Calculated properties

With r²SCAN+rVV10, we obtain for a sheet of SnGeSe3 in P2_1/c (number of layers: 1) an effective mass of electrons of 0.76 m_e.
Calculations on a sheet of Hf2SnS4Se2 in Cm (number of layers: 1) with mTASK yield an effective mass of electrons of 0.49 m_e.
Calculations on Sn4PtS8Se2 in Cm with r²SCAN+D3(BJ) (remark: doubtful) yield an effective mass of electrons of 0.88 m_e.
Calculations on Cd4HgSSe4 in Imm2 with PBEsol (remark: doubtful: the gap is so narrow that the bands may be inverted) yield an effective mass of electrons of 0.03 m_e.